Computed values

r2SCAN+rVV10 predicts that the ligand transfer F* + HI → I* + HF, which hands I to a top Hf atom (originally bonded to 6 F) on (100) facet of HfF4 (surface area of 1.52 nm² per cell) has a length of the new I-Hf bond in the product of 2.68 Å.